r2SCAN predicts that Y2Sr2S5 (P2_1/m) has a magnetization M of 0.00 Bohr magnetons per atom.
r2SCAN gives Sn13Fe4Ca3 (Pm-3n) (remark: the magnetic order is undecided) a magnetization M of 0.10 Bohr magnetons per atom.